According to PBEsol, Nb2 V1 [I4/mmm] (using the VW₂ cell parameters) has a (ρλ)_c of 4.840 10⁻¹⁶ Ω m². According to TPSS, Au1 Ga1 Se2 [P4₂/m] has a conduction-band effective mass of 0.90 m_e. According to OFR2, PtRhB2 [I-4m2] (at 3 GPa) has an electronic density of states near the Fermi level (within about 0.2 eV) of 0.472 states/eV per atom and an average electron speed at the Fermi level of 4.828 10⁵ m/s. According to r2SCAN, Ni1 Ru1 Si2 Sr1 [F222] has an electronic density of states near the Fermi level (within about 0.4 eV) of 0.387 states/eV per atom and a max. Γ phonon freq. (computed cell) of 420.9 cm⁻¹. When Mn3Ge (I4/mmm) is measured, the ordered moment is 1.9 μB (D0_22, for Mn, 298 K, composition Mn3.4Ge, site II). According to r²SCAN+SOC, tetragonal Mn₃Ge [I4/mmm] (remark: not the ground state; doubtful) has an electronic density of states near the Fermi level (within about 0.2 eV) of 0.673 states/eV per atom, a maximum local spin moment of 3.291 μ_B and a largest absolute orbital contribution to an atom's magnetic moment of 0.004 μ_B. According to rSCAN, CsAcF4 [P4/mmm] (+1% uniaxial strain along [001]) has a strain energy per atom of 0.251 meV/atom and a stress along the uniaxial loading direction (positive for tension) of 0.656 GPa. At the r2SCAN level, Co2 Ga1 Y3 [P4/mmm] shows a net magnetic moment μ of 0.19 μ_B/atom. At the rev-vdW-DF2 level, Al1 Au1 S2 [R3̄m] shows a formation energy of -0.83 eV atom⁻¹. At the HISS level, ordered Si₀.₁₂₅Ge₀.₈₇₅ [P4̄m2] (uniaxially strained by -1% along [110]) shows a computed smallest valence-to-conduction band gap at the same k-point of 1.330 eV, a strain energy per atom of 0.825 meV/atom and a stress along the uniaxial loading direction (positive for tension) of -1.198 GPa. At the PET-OMat-S (machine-learned potential) level, Al4N2PAs [Cm] shows a volume of 15.7 Å³/atom. According to WC, ordered Mg₁.₅Cd₀.₅Rh₂Ge [Cm] has an electronic density of states near the Fermi level (within about 0.4 eV) of 0.426 states/eV per atom. According to rev-vdW-DF2, Al2 Cu1 Pd1 [P4/mmm] has an electronic density of states near the Fermi level (within about 0.2 eV) of 0.213 states/eV per atom and an average electron speed at the Fermi level of 10.99 10⁵ m/s. At the PBEsol+DMFT level, Fe1 In1 Rh2 [R3̄m] (biaxial ε∥ = +2%, (0001) plane) (remark: not the ground state) shows a computed electronic band gap of 0.00 eV. According to HSE06, Ca1 I6 Mg1 Tl2 [Pm] has a computed electronic band gap of 3.48 eV. According to HSE06, Ca1 I1 In1 O6 [P312] has a computed electronic band gap of 4.24 eV. According to r2SCAN, dolomite CaMgC₂O₆ has a computed electronic band gap of 5.79 eV.